Computed values

Formula; Case; Theory; Remark; Log10 of the rate constant of crossing the barrier in s⁻¹ (from the adsorbed state, 25 °C); Log10 of the rate constant of crossing the barrier in s⁻¹ (from the adsorbed state, 250 °C)
amorphous SiO2 surface with an OH density of 4.1 nm⁻²; "etch step (*O)Si(OH)3 + H2O(g) + H2O(g) → *OH + H2O(g) + Si(OH)4(g) (H2O breaking the last Si-O back bond, with a second H2O as the proton's relay; once the site has reacted with 1 H2O), Si site, starting Si-O bonds (Å): 1.61, 1.62, 1.63, 1.64, cell 1.45 nm²"; transition-state theory on RPBE//r²SCAN+rVV10; "r2SCAN+rVV10 missed its lab check on barriers; a higher saddle may lie on the way; one patch of a glass that a learned potential made; one site of one small amorphous model; the surface is metastable, as it has a lower form"; -23.3; -8.4